First-principles data

Compound; Case; Functional; Mean Bader charge per atom for 2 P atoms lying 4.0 Å from the defect center [e]; Bader atomic charge at a single Ga site (distance to defect centre: 4.3 Å) [e]; Mean Bader charge per atom for 3 P atoms lying 5.0 Å from the defect center [e]; Bader atomic charge at a single P site (distance to defect centre: 5.4 Å) [e]; Bader atomic charge at a single Ga site (distance to defect centre: 5.6 Å) [e]
zinc-blende GaP; Te-vacancy pair (Te_{P}–V_{P}), defect charge of 0; r²SCAN; -0.79; 0.76; -0.79; -0.79; 0.79